Computed values

1. ordered Sr1.5Ca1.5AuHg [Amm2]: GGA-PBEsol calculated energy gap 0.00 eV
2. potassium bismuth hafnium oxide KBiHf2O6 [Amm2], +3% biaxial strain in the (001) plane: GGA-PBE first-shell K bond distance (max.) 3.643 angstrom, strain along the (001) plane normal -2.382 %